Computed values

crystal  space group  case  method  remark  result
PbMnSc  P63/mmc, hexagonal  -  hybrid DFT (HSE06)  doubtful  frequency of the lowest Γ-point optical mode (negative values denote imaginary frequencies) 47.62 cm-1
Cd3MgSeTe3  Pmm2, orthorhombic  ε_[010] = +1%, uniaxial  DFT (r2SCAN)  -  frequency of the lowest Γ-point optical mode (negative values denote imaginary frequencies) 32.97 cm-1; direction-averaged optical dielectric constant 6.609; static refractive index n(0) averaged over directions 2.571
AuLiS  Cmcm, orthorhombic  -  DFT (LDA)  -  frequency of the lowest Γ-point optical mode (negative values denote imaginary frequencies) 41.57 cm-1; direction-averaged optical dielectric constant 7.448; static refractive index n(0) averaged over directions 2.729
ZnHgCd2Se3S  Pmm2, orthorhombic  -2.4% (001) biaxial strain  PET-MAD-S 1.6 (machine-learned potential)  -  frequency of the lowest Γ-point optical mode (negative values denote imaginary frequencies) 16.52 cm-1
LaFBr2  P63/mmc, hexagonal  +1.5% axial strain along [11-20] at fixed cross-section  PBEsol+D3(BJ)  doubtful: it relaxed to a cell whose proportions differ from the given one's by over 8%  frequency of the lowest Γ-point optical mode (negative values denote imaginary frequencies) 26.70 cm-1
BiInSe3  R3m  -  rVV10  -  frequency of the lowest Γ-point optical mode (negative values denote imaginary frequencies) 39.19 cm-1
Hg3ZnTe4  Pm  -  DFT-PBEsol  -  frequency of the lowest Γ-point optical mode (negative values denote imaginary frequencies) 16.01 cm-1
PbGeSi3  R3m  -  PET-MAD-S 1.6 (machine-learned potential)  -  frequency of the lowest Γ-point optical mode (negative values denote imaginary frequencies) 34.79 cm-1
LuCo2Ge2  I4/mmm  +1.5% uniaxial strain along [001]  HISS  -  frequency of the lowest Γ-point optical mode (negative values denote imaginary frequencies) 108.1 cm-1
InAl3P2Sb2  Cm  -1% biaxial strain in the (001) plane  DFT (r2SCAN)  -  frequency of the lowest Γ-point optical mode (negative values denote imaginary frequencies) 53.83 cm-1
Cd3PClI2  Pm, monoclinic  -  DFT-PBEsol  -  frequency of the lowest Γ-point optical mode (negative values denote imaginary frequencies) 23.62 cm-1
HgLiFrS2  I-4m2, tetragonal  applied [110]–[001] shear of +2.25%  DFT (r2SCAN)  -  frequency of the lowest Γ-point optical mode (negative values denote imaginary frequencies) 38.71 cm-1; direction-averaged optical dielectric constant 5.160; static refractive index n(0) averaged over directions 2.272
PdF4 (palladium tetrafluoride)  Fdd2, orthorhombic  +0.8% (001) biaxial strain  DFT-PBEsol  -  frequency of the lowest Γ-point optical mode (negative values denote imaginary frequencies) 36.25 cm-1
Fe2Sr2OS2Br2  I4/mmm, tetragonal  -  MACE-MPA-0 (machine-learned potential)  -  frequency of the lowest Γ-point optical mode (negative values denote imaginary frequencies) -120.9 cm-1
InN (indium nitride)  -  -  DFT-PBEsol  -  frequency of the lowest Γ-point optical mode (negative values denote imaginary frequencies) 83.91 cm-1
GaAl2YN4  Pm, monoclinic  -  DFT-PBEsol  -  frequency of the lowest Γ-point optical mode (negative values denote imaginary frequencies) 118.3 cm-1; direction-averaged optical dielectric constant 5.832; static refractive index n(0) averaged over directions 2.415
CdHgS2  Cm, monoclinic  -  PET-OMat-S+D3(BJ) (machine-learned potential)  -  frequency of the lowest Γ-point optical mode (negative values denote imaginary frequencies) 24.00 cm-1
Cu2KAs2  I4/mmm, tetragonal  -  PET-OMat-S (machine-learned potential)  -  frequency of the lowest Γ-point optical mode (negative values denote imaginary frequencies) 25.32 cm-1
W3MoS4Te4  P3m1  -2% biaxial strain in the (0001) plane  PET-OMAD-S+D3(BJ) (machine-learned potential)  -  frequency of the lowest Γ-point optical mode (negative values denote imaginary frequencies) 20.75 cm-1
Al2Ti6O  Fm-3m, cubic  -  hybrid DFT (HSE06)  -  frequency of the lowest Γ-point optical mode (negative values denote imaginary frequencies) 186.9 cm-1
CuTiHf  P4/nmm, tetragonal  -  DFT-PBEsol  -  frequency of the lowest Γ-point optical mode (negative values denote imaginary frequencies) 77.58 cm-1; basal-plane resistivity due to electron-phonon scattering at 300 K 27.19 uOhm cm; c-axis electron-phonon resistivity at 300 K 40.67 uOhm cm; e-ph coupling constant 0.310; 300 K electron mean free path 6.330 nm
AlCaBa2  P4mm, tetragonal  -  hybrid DFT (HSE06)  -  frequency of the lowest Γ-point optical mode (negative values denote imaginary frequencies) 32.46 cm-1
CdBaO2  R-3m, rhombohedral  -  PET-OMAD-S (machine-learned potential)  -  frequency of the lowest Γ-point optical mode (negative values denote imaginary frequencies) 78.66 cm-1
ScYO4  Cm, monoclinic  pressurized to 6 GPa  DFT (r2SCAN)  -  frequency of the lowest Γ-point optical mode (negative values denote imaginary frequencies) 170.5 cm-1